{"compound": "Zn2Rh3Sb", "space_group": "P-3m1", "system": "+3% [11-20] uniaxial strain, lateral dimensions fixed", "method": "r2SCAN", "mean distance to the nearest neighbour [Å]": 2.595, "shortest distance from Sb to its first shell of neighbours [Å]": 2.649, "longest distance from Sb to its first shell of neighbours [Å]": 2.694}